Formula; Space group; Functional; Density of states at the Fermi level [per eV per atom]
Al3MgRh; Pnma, No. 62; r²SCAN; 0.33
AuCo2Y6; Immm, No. 71; r²SCAN; 0.89
Ca6RhAg2; P-62m; r²SCAN; 0.45
GaHfPtRu; I-4m2, No. 119; r²SCAN; 0.22
Au4GeSn3Sr2; P-4m2, No. 115; r²SCAN; 0.36
MoNi9Ge2; P4/mmm; r²SCAN; 0.79
K2PaTe4U; P2/m, No. 10; r²SCAN+rVV10; 0.29
Zr3Zn3Ga2; Cmcm; r²SCAN; 0.57
Al4H11Th8; P-42m, No. 111; r²SCAN; 0.27
V2Pd8Si; Immm; r²SCAN; 0.65
Ba2CuHfS5; Cmc21, No. 36; r²SCAN+rVV10; 0.36
PtAu2Sn2Sb2; C2/m; r²SCAN; 0.44
colusite Cu13Ge3S16W; -; r²SCAN; 0.29
Ag4Al2Y3; C2/m, No. 12; r²SCAN; 0.58
In8La2Rh; P4/mmm, No. 123; r²SCAN; 0.39
NbVNiRh; Pmmm; r²SCAN; 0.74
Y4RuAg; F-43m; r²SCAN; 1.26
Ca2MgPt3Al4; P-4m2; r²SCAN; 0.48
AlNi2Ti2; P42/mnm, No. 136; r²SCAN; 0.62
Cr4RhIr7; P-1; r²SCAN; 0.77
CuMnTeS; R3m; r²SCAN; 0.49
As2NiRhSr; I-4m2, No. 119; r²SCAN; 0.74
Ag3Ni2Sc3; P-62m, No. 189; r²SCAN; 0.78
TaPd8Al2; C2/m; r²SCAN; 0.46
STeTi; P21/m, No. 11; r²SCAN+rVV10; 0.23
YAu6Si2; P4/mmm; r²SCAN; 0.31
PdRu3Y4; P4/mmm, No. 123; r²SCAN; 0.49
Bi2CeO4Te; P4/mmm, No. 123; r²SCAN+U; 0.32
Ba3MnN3; P63/m, No. 176; r²SCAN; 0.33
Mg14InAl; P4/mmm; r²SCAN; 0.40
CuMnSe2; P-4m2, No. 115; r²SCAN; 0.43
InRuSc; Cmcm, No. 63; r²SCAN; 0.20